Simulation summary

- OSG (SiCOH) with two methyl groups per three Si atoms (modeled as Si27C18O45H54), one H2O molecule: r2SCAN+rVV10 (remark: not checked against measurements; the glass is a bond-switching model; in some cells a lower path may be missing, or the top is approximate, as no saddle converged) activation energy for permeation, from the gas phase to the top of the easiest path through the glass (median of 5 cells) -0.15 eV, permeation activation energy EP including zero-point energy (highest point of the easiest path across the glass, gas-phase reference, 5-cell median) -0.08 eV, energy barrier for diffusion along the easiest path through the glass (highest point minus lowest-energy site, median of 5 supercells) 0.33 eV, activation energy for diffusion with ZPE correction (peak of the most favourable route through the glass, measured from the lowest-energy site, median across 5 cells) 0.31 eV
- amorphous Si4O5N2, one NO molecule, at one cell's bottleneck, in a ring of 6 Si, 1 N and 5 O atoms, centred 1.97 Å from the nearest atom of the undisturbed glass, closest contact N to O 2.33 Å: PBE0-D3(BJ) on r2SCAN+rVV10 geometries (remark: not checked against measurements; a learned potential made the glass; the search can miss sites where the gas takes an electron or reacts) percolation barrier for permeation through the glass, measured from the free gas 1.47 eV, migration barrier from the lowest-energy site to the highest saddle point on the most favorable path through the glass 1.74 eV
- HfO2 (amorphous), one N2 molecule, passing through a ring of 5 Hf and 5 O at one periodic cell's bottleneck, centred 1.69 Å from the nearest atom of the undisturbed structure, closest contact 2.11 Å between N of the gas and O of the glass: PBE0-D3(BJ) on r2SCAN+rVV10 geometries (remark: not checked against measurements; a learned potential made the glass; bonds of the glass change; for the intact gas, which may also react with the glass; a lower path may be missing) percolation barrier for permeation through the glass, measured from the free gas 5.03 eV, migration barrier from the lowest-energy site to the highest saddle point on the most favorable path through the glass 3.22 eV
- TiO2 (amorphous), one Ne atom, passing through a ring of 5 Ti and 5 O at one periodic cell's bottleneck, centred 1.64 Å from the nearest atom of the undisturbed structure, closest contact 2.23 Å between Ne of the gas and O of the glass: r2SCAN on r2SCAN+rVV10 geometries (remark: not checked against measurements; a learned potential made the glass) percolation barrier for permeation through the glass, measured from the free gas 1.70 eV, migration barrier from the lowest-energy site to the highest saddle point on the most favorable path through the glass 1.61 eV
- amorphous AlN, one Ar atom, at one cell's bottleneck, in a ring of 5 Al and 5 N atoms, centred 1.34 Å from the nearest atom of the undisturbed glass, closest contact Ar to Al 2.21 Å: rev-vdW-DF2 on r2SCAN+rVV10 geometries (remark: not checked against measurements; a learned potential made the glass; bonds of the glass change; a lower path may be missing) percolation barrier for permeation through the glass, measured from the free gas 7.56 eV, migration barrier from the lowest-energy site to the highest saddle point on the most favorable path through the glass 5.40 eV
- Al2SiO5 (amorphous), one He atom: PBE0-D3(BJ) on r2SCAN+rVV10 geometries (remark: not checked against measurements; a learned potential made the glass) activation energy for permeation, from the gas phase to the top of the easiest path through the glass (median of 5 cells) 0.92 eV
- low-density amorphous form of SiO2, one Xe atom, passing through a ring of 9 Si and 9 O at one periodic cell's bottleneck, centred 2.56 Å from the nearest atom of the undisturbed structure, closest contact 2.98 Å between Xe of the gas and O of the glass: rev-vdW-DF2 on r2SCAN+rVV10 geometries (remark: not checked against measurements; the glass is a bond-switching model) percolation barrier for permeation through the glass, measured from the free gas 0.50 eV, migration barrier from the lowest-energy site to the highest saddle point on the most favorable path through the glass 0.83 eV
- amorphous ZrO2, one He atom, at one cell's bottleneck, in a ring of 4 Zr and 4 O atoms, centred 1.54 Å from the nearest atom of the undisturbed glass, closest contact He to O 1.93 Å: PBE0-D3(BJ) on r2SCAN+rVV10 geometries (remark: not checked against measurements; a learned potential made the glass; bonds of the glass change) percolation barrier for permeation through the glass, measured from the free gas 2.23 eV, migration barrier from the lowest-energy site to the highest saddle point on the most favorable path through the glass 2.05 eV